| compound | space group | system | functional | remark | result |
|---|---|---|---|---|---|
| Zr$_2$TiGaC$_2$ | P6$_3$/mmc | - | r2SCAN | - | formation energy -0.86 eV per atom |
| V6FeAl | Pm-3 | (211) surface | r2SCAN | - | surface energy 2.69 J/m² |
| Ta$_3$VO$_8$ | Cm | - | r2SCAN | - | bulk modulus 155 GPa |
| Mg$_2$CdZn$_2$Te$_5$ | I$\bar{4}$m2 | lithium at the magnesium position (Li$_{\mathrm{Mg}}$) | the study of a defect (r²SCAN+rVV10, against HSE06's band edges, with one trapped carrier's self-interaction removed) | - | dopant's formation energy in mid-gap 0.02 eV |
| Ba2Ru7O18 | P-1 | interstitial N | r2SCAN | may include the filling of a band | binding energy of one added N atom -2.42 eV |
| Sr3Si2As4 | C2/c | - | r2SCAN | - | energy of the cheapest swap of two unlike atoms 2.22 eV |
| CuIn3P2S2 | P-4m2 | - | r²SCAN+rVV10 | - | shear modulus 29 GPa; Young's modulus 77 GPa |
| ScFeGe | P$\bar{6}$2m | nonmagnetic calculation | r2SCAN | - | formation energy -0.39 eV per atom |